Simulation summary

| Compound | System | Theory | Remark | Solute segregation energy to the energetically preferred site from a substitutional site in bulk RhAl (negative if bound) [eV] |
|---|---|---|---|---|
| Σ3 (111)[1-10] symmetric tilt CSL boundary in CsCl-type RhAl with Al substituted by Rh | interface area per antisite atom A = 0.61 nm² | r2SCAN meta-GGA | not checked against measurements | -0.50 |